V2WNbO8 in Cmm2, orthorhombic, neutral Va_{V} (site 1 of 2), 24-atom cell
functional: PBEsol
mean outward shift of the defect site's first shell of neighbours: 0.122 Å
largest shift of a host atom: 0.177 Å

ordered CdSe0.5Te0.5 in R3m, rhombohedral, neutral Cd_{Te}, 28-atom cell
functional: PBEsol
mean outward shift of the defect site's first shell of neighbours: -0.041 Å
largest shift of a host atom: 0.337 Å

Si6Ge5Sn in P3m1, neutral Ge vacancy (site 1 of 5), 36-atom cell
functional: r2SCAN
mean outward shift of the defect site's first shell of neighbours: -0.258 Å
largest shift of a host atom: 0.275 Å

zinc sulfide (ZnS) in Cm, monoclinic, neutral Va_{S} (site 5 of 5), 30-atom cell
functional: PBEsol
mean outward shift of the defect site's first shell of neighbours: -0.259 Å
largest shift of a host atom: 0.517 Å

hafnium silicate (HfSiO4) in Cmmm, orthorhombic, neutral Va_{O} (next to 1 Hf and 2 Si), 24-atom cell
functional: PBEsol
mean outward shift of the defect site's first shell of neighbours: 0.319 Å
largest shift of a host atom: 0.350 Å

Al2NiMn in P4/mmm, tetragonal, neutral Mn_{Ni}, 32-atom cell
functional: PBEsol
mean outward shift of the defect site's first shell of neighbours: 0.037 Å
largest shift of a host atom: 0.038 Å

NiCuAl in P3m1, neutral Al-on-Ni antisite, 27-atom cell
functional: r2SCAN
mean outward shift of the defect site's first shell of neighbours: 0.009 Å
largest shift of a host atom: 0.069 Å

GeSi5N8 in Pm, neutral Ge-on-N antisite (site 6 of 8), 28-atom cell
functional: PBE
mean outward shift of the defect site's first shell of neighbours: 0.119 Å
largest shift of a host atom: 0.289 Å